First-principles data

Task: estimate the LDA result for TaV₂Ni₆Zn₃ (Cmmm).
Answer: mean density of states in a window of roughly ±0.4 eV centred on EF 0.659 states/eV per atom

Task: estimate the GGA-PBEsol result for Fe₆Co₂PdNi (P4mm).
Answer: formation energy 0.01 eV per atom